Task: estimate the DFT (PBEsol) result for ordered SrZr$_{0.5}$Ti$_{0.5}$O$_{3}$ in Pm, #6 (remark: without LO-TO splitting).
Answer: highest optical phonon frequency at Γ 824 cm^-1

Task: estimate the r2SCAN meta-GGA result for C15 LaCo2 in Fd-3m (remark: without LO-TO splitting).
Answer: highest optical phonon frequency at Γ 212 cm^-1

Task: estimate the DFT (PBEsol) result for intermetallic ZnLa$_{2}$ in P4/mmm, #123 (remark: without LO-TO splitting).
Answer: highest optical phonon frequency at Γ 124 cm^-1

Q: What does DFT (PBEsol) give for KF2 in R-3m (remark: without LO-TO splitting)?
A: The highest optical phonon frequency at Γ is 544 cm^-1.

Task: estimate the PET-MAD-S 1.6 (machine-learned potential) result for MoZr$_{3}$Nb$_{2}$N$_{6}$ (molybdenum zirconium niobium nitride) in P$\bar{6}$m2, #187 (remark: without LO-TO splitting).
Answer: highest optical phonon frequency at Γ 665 cm^-1

Task: estimate the Stillinger-Weber (force field) result for ordered CdS$_{0.25}$Se$_{0.25}$Te$_{0.5}$ in P$\bar{4}$2m, #111 (remark: without LO-TO splitting).
Answer: highest optical phonon frequency at Γ 340 cm^-1

Q: What does MACE-MPA-0 (machine-learned potential) give for Hg3ZnSe4 in R3m (+2% biaxial strain in the (11-20) plane) (remark: without LO-TO splitting)?
A: The highest optical phonon frequency at Γ is 188 cm^-1.

Task: estimate the DFT (PBEsol) result for ordered Hg$_{0.5}$Zn$_{0.5}$S in Pna2$_{1}$, #33 (-1% biaxial strain in the (001) plane) (remark: without LO-TO splitting).
Answer: highest optical phonon frequency at Γ 329 cm^-1

Task: estimate the DFT-LDA result for BiGaO$_{2}$S in P4mm, #99 (remark: without LO-TO splitting).
Answer: highest optical phonon frequency at Γ 528 cm^-1

Task: estimate the SevenNet-l3i5 (machine-learned potential) result for TiPdGe (titanium palladium germanide) in P$\bar{6}$m2, #187 (remark: without LO-TO splitting).
Answer: highest optical phonon frequency at Γ 237 cm^-1

Task: estimate the HSE06 hybrid DFT result for intermetallic Pt$_{5}$Ga in P$\bar{6}$2m, #189 (remark: without LO-TO splitting).
Answer: highest optical phonon frequency at Γ 178 cm^-1

Q: What does r2SCAN+D3(BJ) give for PS in C2/c (at 2 GPa) (remark: without LO-TO splitting)?
A: The highest optical phonon frequency at Γ is 476 cm^-1.